Simulation summary

crystal	symmetry	case	theory	remark	result
cubic C (carbon)	#227	Al solute atom at an C lattice site, coherent TB on (111),, charge state 0, with its electron or hole retained, as under heavy doping	DFT (r2SCAN)	-	net atomic charge of Al from Bader analysis, site nearest the fault plane 2.41 e; nearest-neighbour distance of Al at the site closest to the fault plane 1.773 Å; Bader charge of Al far from the fault 2.42 e; d_NN(Al) far from the fault 1.772 Å; ΔV_rel at a site remote from the fault plane 10.2 Å^3
amorphous indium zinc oxide with an atomic In:Zn ratio of 1:2	-	Zn atom (bonded to 5 O; to 4 O without the defect; 2.49 Å from the defect) at interstitial H (charge -1; as a hydroxyl; nearest metals Zn at 2.4 Å, Zn at 2.5 Å, Zn at 2.5 Å, Zn at 2.5 Å and In at 3.1 Å)	HSE06 on r²SCAN geometries	such values missed their lab check; a learned potential made the glass; it may ionize in a larger cell; metals trap two of the electrons, and in HSE06 such forms are almost never as stable as charge +1; includes a lasting rearrangement of the glass	⁶⁷Zn NQCC (C_Q) -18.6 MHz